DFT results

Within rev-vdW-DF2, transfer of H from adsorbed Rh(Me-amd)(CO)2 to the surface, giving Rh(CH3NC(CH3)NCH2)(CO)2* and H*, on Rh(111) carrying 23.5 B per nm² (1.57 nm² cell, Me-amd: N,N'-dimethylacetamidinate) (remark: the layer has a lower arrangement that the search missed; the surface itself rearranges; the search may have missed a lower arrangement of the layer) is found to have a C-H bond length in the transition state (breaking bond) of 1.39 Å, an imaginary frequency of the transition state (magnitude, rigid slab) of 462 1/cm, a net Bader charge of the adsorbate at the transition state of -2.93 e and a ΔZPE‡ (forward) of -0.13 eV.